First-principles data

We ran HSE06 on r2SCAN geometries on a Ga atom (bonded to 4 O; 3.80 Å from the defect) at interstitial H (charge -1; as a hydroxyl; nearest metals Ga at 2.6 Å, Zn at 2.6 Å, Zn at 2.8 Å, In at 2.9 Å and In at 3.1 Å) in amorphous InGaZnO4 (remark: such values missed their lab check; a learned potential made the glass; metals trap two of the electrons, and in HSE06 such forms are almost never as stable as charge +1) and found that its quadrupole coupling C_Q of ⁷¹Ga is -17.8 MHz.